formula & space group & functional & result \\
\hline
Br4PtSr & I-4m2, #119 & r²SCAN+rVV10 & nearest-neighbour bond length d(Pt–Br) 2.44 Å; nearest-neighbour bond length d(Sr–Br) 3.16 Å \\
CsRbSnS3 & C2/m & r²SCAN+rVV10 & nearest-neighbour bond length d(Sn–S) 2.33 Å; nearest-neighbour bond length d(Rb–S) 3.23 Å; nearest-neighbour bond length d(Cs–S) 3.50 Å \\
ordered Sr2CuW0.4Mo0.6O6 & P-1, #2 & r²SCAN+U & nearest-neighbour bond length d(Mo–O) 1.91 Å; nearest-neighbour bond length d(W–O) 1.91 Å; nearest-neighbour bond length d(Cu–O) 1.97 Å; nearest-neighbour bond length d(Sr–O) 2.63 Å \\
C22H32N2O5 & P1, #1 & r²SCAN+rVV10 & nearest-neighbour bond length d(H–N) 1.01 Å; nearest-neighbour bond length d(C–H) 1.08 Å; nearest-neighbour bond length d(C–O) 1.21 Å; first-neighbor distance r(C–C) 1.39 Å \\